{"formula": "WMo₃Cr₄", "sg": "#47", "xc": "DFT-r2SCAN", "wavelength (dip in reflectance) [nm]": 430, "reflectance (dip in reflectance) [%]": 57}
{"formula": "BaNiRhAs₂", "sg": "#119", "xc": "DFT-r2SCAN", "wavelength (dip in reflectance) [nm]": 560, "reflectance (dip in reflectance) [%]": 32}
{"formula": "Ca₃Ag₂Al₇", "sg": "#166", "xc": "DFT-r2SCAN", "wavelength (dip in reflectance) [nm]": 410, "reflectance (dip in reflectance) [%]": 56}
{"formula": "PtZnAl", "sg": "Cmcm", "xc": "DFT-r2SCAN", "wavelength (dip in reflectance) [nm]": 570, "reflectance (dip in reflectance) [%]": 41}